Calculations on the Mössbauer hyperfine parameters of 121Sb in Zr2ZnSb3 (P-4m2) with r2SCAN yield a mean IS (vs. InSb) of 0.62 mm/s.

With r2SCAN, we obtain for CaPd3Ga2 (P6/mmm) a CIE L* of 85, a CIE 1976 a* coordinate of -1, a color parameter b* of 12 and a chroma in the CIE L*a*b* colour space of 12.

Calculations on BaMg2Ag2Sn2 (R-3m) with r2SCAN yield a formation enthalpy of -0.4 eV/atom.

With r2SCAN, we obtain for aluminium orthovanadate (AlVO4) (I-4) an occupation n_3p per Al atom of 0.6, a band center ε_3p − E_VBM of occupied Al states of -3.05 eV, an occupation n_3d per V atom of 2.9, a band center ε_3d − E_VBM of occupied V states of -3.21 eV, an occupation n_2p per O atom of 4.9 and a band center ε_2p − E_VBM of occupied O states of -2.07 eV.